First-principles data

RuCuAl<sub>12</sub> [Amm2] by PBEsol (remark: without LO-TO splitting) -> highest Γ-point phonon frequency 424 cm⁻¹
PtSe2 [P-3m1], on the lattice of PtS2 by PBE+D3(BJ) -> ⟨d<sub>NN</sub>⟩ 2.466 Å, avg. NN distance at the Se site (3 neighbors) 2.466 Å
ordered In<sub>0.75</sub>Ga<sub>0.25</sub> [Cmmm], (100)-plane biaxial strain: -4.5% by r2SCAN -> cell volume per atom 24.3 Å³ per atom
ZnSnO<sub>2</sub> [P4mm], at 1.5 GPa by rev-vdW-DF2 -> m<sub>e</sub>* 0.50 m0